Computed values

compound & symmetry & system & theory & remark & result \\
\hline
CaF2 & Fm-3m & La on Ca's site next to a vacancy of F, in its lowest form at each charge & DD-r2SCAN & not checked against measurements & relaxation volume (charge -1, Fermi level at the valence band top) 18.9 Å³; relaxation volume (charge -1, Fermi level at the conduction band bottom) 7.5 Å³ \\
θ-alumina & - & O-site F paired with Al-site Hf, in its lowest form at each charge & HSE & not checked against measurements & relaxation volume (charge -2, Fermi level at the valence band top) 17.5 Å³; relaxation volume (charge -2, Fermi level at the conduction band bottom) 2.9 Å³; slope of the formation energy with tensile biaxial strain in the (001) plane (charge -2, Fermi level at the valence band top) -298 meV/%; slope of the formation energy with tensile strain under uniaxial stress along [100] (charge -2, Fermi level at the valence band top) -121 meV/% \\
CuAu-I ordered In0.5Ga0.5As & P-4m2 & As-site Te paired with a vacant In site, an ordered alloy, in its lowest form at each charge & HSE & not checked against measurements & relaxation volume (charge -1, Fermi level at the valence band top) -16.0 Å³; relaxation volume (charge -1, Fermi level at the conduction band bottom) -32.6 Å³; slope of the formation energy with tensile biaxial strain in the (001) plane (charge -1, Fermi level at the valence band top) 164 meV/%; slope of the formation energy with tensile strain under uniaxial stress along [100] of the tetragonal cell (charge -1, Fermi level at the valence band top, minimum over orientations) 45 meV/%; slope of the formation energy with tensile strain under uniaxial stress along [100] of the tetragonal cell (charge -1, Fermi level at the valence band top, maximum over orientations) 115 meV/% \\
rutile tin dioxide & - & Sn-site Sc, in its lowest form at each charge & HSE & not checked against measurements & relaxation volume (charge 0) 3.2 Å³ \\
HfSiO4 & I41/amd & La on Hf's site next to N on O's site, in its lowest form at each charge & r²SCAN & the pair may not be bound; not checked against measurements & relaxation volume (charge -2, Fermi level at the valence band top) 22.0 Å³; relaxation volume (charge -2, Fermi level at the conduction band bottom) 14.0 Å³; slope of the formation energy with tensile biaxial strain in the (001) plane (charge -2, Fermi level at the valence band top) -401 meV/%; slope of the formation energy with tensile strain under uniaxial stress along [100] (charge -2, Fermi level at the valence band top, minimum over orientations) -196 meV/%; slope of the formation energy with tensile strain under uniaxial stress along [100] (charge -2, Fermi level at the valence band top, maximum over orientations) -185 meV/% \\
4H-silicon carbide & - & Si-site Ga paired with Si-site Sc, in its lowest form at each charge & HSE & the spin is unsure; not checked against measurements & relaxation volume (charge 0) 13.0 Å³; slope of the formation energy with tensile biaxial strain in the (001) plane (charge 0) -412 meV/%; slope of the formation energy with tensile strain under uniaxial stress along [100] (charge 0, minimum over orientations) -165 meV/%; slope of the formation energy with tensile strain under uniaxial stress along [100] (charge 0, maximum over orientations) -162 meV/% \\
rhombohedral lanthanum aluminate & R-3c & Al-site Fe, in its lowest form at each charge & DD-r2SCAN & rough, as the host's stress is far from linear; not checked against measurements & relaxation volume (charge 0) 6.6 Å³ \\
ordered Hf0.5Zr0.5O2 & Pc & O-site C paired with Hf-site Ta, an ordered alloy, in its lowest form at each charge & DD-r2SCAN & not checked against measurements & relaxation volume (charge -3, Fermi level at the valence band top) 10.4 Å³; relaxation volume (charge -3, Fermi level at the conduction band bottom) 3.9 Å³; slope of the formation energy with tensile biaxial strain in the (001) plane (charge -3, Fermi level at the valence band top) -128 meV/%; slope of the formation energy with tensile strain under uniaxial stress along [100] (charge -3, Fermi level at the valence band top) 11 meV/% \\
aluminum nitride (AlN) & - & Al-site Mg paired with Al-site Mg, in its lowest form at each charge & HSE & not checked against measurements & relaxation volume (charge +1, Fermi level at the valence band top) 11.2 Å³; relaxation volume (charge +1, Fermi level at the conduction band bottom) 18.2 Å³; slope of the formation energy with tensile biaxial strain in the (001) plane (charge +1, Fermi level at the valence band top) -176 meV/%; slope of the formation energy with tensile strain under uniaxial stress along [100] (charge +1, Fermi level at the valence band top, minimum over orientations) -101 meV/%; slope of the formation energy with tensile strain under uniaxial stress along [100] (charge +1, Fermi level at the valence band top, maximum over orientations) -32 meV/% \\
zinc-blende InP & F-43m & interstitial La, in the lowest form on its migration path & r²SCAN & a rival form or path lies close; this method missed its lab check & relaxation volume (charge +3, Fermi level at the valence band top) 49.7 Å³; relaxation volume (charge +3, Fermi level at the conduction band bottom) 90.8 Å³ \\
diamond-cubic Ge & Fd-3m & Rh on Ge's site, in its lowest form at each charge & HSE & - & relaxation volume (charge +1, Fermi level at the valence band top) -4.1 Å³; relaxation volume (charge +1, Fermi level at the conduction band bottom) 4.0 Å³; slope of the formation energy with tensile biaxial strain in the (001) plane (charge +1, Fermi level at the valence band top) 24 meV/%; slope of the formation energy with tensile strain under uniaxial stress along [110] (charge +1, Fermi level at the valence band top) 12 meV/% \\
gallium nitride (GaN) & - & Ga-site Ca paired with an interstitial Li atom, in its lowest form at each charge & HSE & not checked against measurements & relaxation volume (charge 0) 15.7 Å³; slope of the formation energy with tensile biaxial strain in the (001) plane (charge 0) -340 meV/%; slope of the formation energy with tensile strain under uniaxial stress along [100] (charge 0, minimum over orientations) -119 meV/%; slope of the formation energy with tensile strain under uniaxial stress along [100] (charge 0, maximum over orientations) -109 meV/% \\
low quartz (silica) & - & Si-site Al paired with an interstitial Cu atom, in its lowest form at each charge & HSE & not checked against measurements & relaxation volume (charge 0) 21.5 Å³; slope of the formation energy with tensile biaxial strain in the (001) plane (charge 0) -94 meV/%; slope of the formation energy with tensile strain under uniaxial stress along [100] (charge 0, minimum over orientations) -57 meV/%; slope of the formation energy with tensile strain under uniaxial stress along [100] (charge 0, maximum over orientations) -30 meV/% \\
beta-gallium oxide & C2/m & Ga-site Cd, in its lowest form at each charge & r²SCAN & not checked against measurements & relaxation volume (charge +1, Fermi level at the valence band top) 8.2 Å³; relaxation volume (charge +1, Fermi level at the conduction band bottom) 15.4 Å³ \\
cuprite (cuprous oxide) & - & interstitial P atom, in the lowest form on its migration path & HSE & a rival form or path lies close; not checked against measurements & relaxation volume (charge +1, Fermi level at the valence band top) 16.9 Å³; relaxation volume (charge +1, Fermi level at the conduction band bottom) 20.8 Å³ \\
β-silicon nitride & P6_3/m & Si-site P paired with Si-site Ti, in its lowest form at each charge & HSE & not checked against measurements & relaxation volume (charge +1, Fermi level at the valence band top) 3.6 Å³; relaxation volume (charge +1, Fermi level at the conduction band bottom) 5.8 Å³; slope of the formation energy with tensile biaxial strain in the (001) plane (charge +1, Fermi level at the valence band top) -35 meV/%; slope of the formation energy with tensile strain under uniaxial stress along [100] (charge +1, Fermi level at the valence band top, minimum over orientations) -30 meV/%; slope of the formation energy with tensile strain under uniaxial stress along [100] (charge +1, Fermi level at the valence band top, maximum over orientations) 4 meV/% \\
monoclinic zirconia & P2_1/c & Zr-site Sc paired with Zr-site Sc, in its lowest form at each charge & HSE & not checked against measurements & relaxation volume (charge 0) -1.2 Å³; slope of the formation energy with tensile biaxial strain in the (001) plane (charge 0) -4 meV/%; slope of the formation energy with tensile strain under uniaxial stress along [100] (charge 0) -17 meV/% \\
monoclinic hafnium oxide & P2_1/c & Hf-site Lu paired with Hf-site Sn, in its lowest form at each charge & r²SCAN & not checked against measurements & relaxation volume (charge -1, Fermi level at the valence band top) 6.5 Å³; relaxation volume (charge -1, Fermi level at the conduction band bottom) 5.6 Å³; slope of the formation energy with tensile biaxial strain in the (001) plane (charge -1, Fermi level at the valence band top) -88 meV/%; slope of the formation energy with tensile strain under uniaxial stress along [100] (charge -1, Fermi level at the valence band top) -73 meV/% \\
silicon (Si) & - & substitutional Pt paired with substitutional Sb, in its lowest form at each charge & HSE & - & relaxation volume (charge +1, Fermi level at the valence band top) 9.8 Å³; relaxation volume (charge +1, Fermi level at the conduction band bottom) 6.9 Å³; slope of the formation energy with tensile biaxial strain in the (001) plane (charge +1, Fermi level at the valence band top) -75 meV/%; slope of the formation energy with tensile strain under uniaxial stress along [110] (charge +1, Fermi level at the valence band top, minimum over orientations) -96 meV/%; slope of the formation energy with tensile strain under uniaxial stress along [110] (charge +1, Fermi level at the valence band top, maximum over orientations) 26 meV/% \\
hafnium nitride (HfN) & Fm-3m & interstitial Ar atom, most stable site, Ar takes a site of N and pushes that atom out, Ar next to 4 N and 6 Hf, host N displaced off the lattice sites & r²SCAN & rough, from a coarse k-mesh & relaxation volume 24.9 Å³ \\
zinc selenide (ZnSe) & - & Zn-site Cu, in its lowest form at each charge & HSE & not checked against measurements & relaxation volume (charge 0) -3.3 Å³; slope of the formation energy with tensile biaxial strain in the (001) plane (charge 0, minimum over orientations) -34 meV/%; slope of the formation energy with tensile biaxial strain in the (001) plane (charge 0, maximum over orientations) 33 meV/%; slope of the formation energy with tensile strain under uniaxial stress along [110] (charge 0, minimum over orientations) -17 meV/%; slope of the formation energy with tensile strain under uniaxial stress along [110] (charge 0, maximum over orientations) 17 meV/% \\
rutile germanium dioxide & P4_2/mnm & Ge-site As paired with Ge-site Si, in its lowest form at each charge & DD-r2SCAN & not checked against measurements & relaxation volume (charge +1, Fermi level at the valence band top) -5.2 Å³; relaxation volume (charge +1, Fermi level at the conduction band bottom) 3.2 Å³; slope of the formation energy with tensile biaxial strain in the (001) plane (charge +1, Fermi level at the valence band top) 77 meV/%; slope of the formation energy with tensile strain under uniaxial stress along [100] (charge +1, Fermi level at the valence band top) 20 meV/% \\
titanium aluminide (TiAl) & P4/mmm & bound Br–vacancy pair, with the vacancy on the Al site,, Br next to 8 Ti and 4 Al & r²SCAN & run without spin, though r2SCAN would give the crystal moments; rough, from a coarse k-mesh & relaxation volume 5.3 Å³ \\
zircon (ZrSiO4) & - & Zr-site La paired with Si-site P, in its lowest form at each charge & DD-r2SCAN & not checked against measurements & relaxation volume (charge -2, Fermi level at the valence band top) 22.5 Å³; relaxation volume (charge -2, Fermi level at the conduction band bottom) 13.9 Å³; slope of the formation energy with tensile biaxial strain in the (001) plane (charge -2, Fermi level at the valence band top) -352 meV/%; slope of the formation energy with tensile strain under uniaxial stress along [100] (charge -2, Fermi level at the valence band top, minimum over orientations) -168 meV/%; slope of the formation energy with tensile strain under uniaxial stress along [100] (charge -2, Fermi level at the valence band top, maximum over orientations) -167 meV/% \\